* AlGa2N3 in I-4m2, #119, -0.5% biaxial strain in the (001) plane: PBEsol shear sound speed (polycrystalline) 4.571 km s⁻¹, Debye temperature (elastic) 680.1 K